Computed values

Q: What does rev-vdW-DF2 give for the phase change Dy(C5H5)2Cl (solid) → Dy(C5H5)2Cl (gas) (chain structure, space group P212121, 4 formula units per primitive cell) (remark: this method missed its lab check on differences between like compounds; probably too high, as the crystal has no thermal expansion or disorder; a very soft mode may overstate the entropy and pressure)?
A: The ΔS_sub(298 K, 1 bar) is 226 J/(mol K).

Task: estimate the rev-vdW-DF2 result for solid Sr(C9H10BN6)2 (C9H10BN6 has SMILES c1cnn([BH-](n2cccn2)n2cccn2)c1) (P21/c molecular crystal with 4 formula units in the primitive unit cell) (remark: this method missed its lab check on differences between like compounds; probably too high, as the crystal has no thermal expansion or disorder).
Answer: ΔS_sub(298 K, 1 bar) 272 J/(mol K)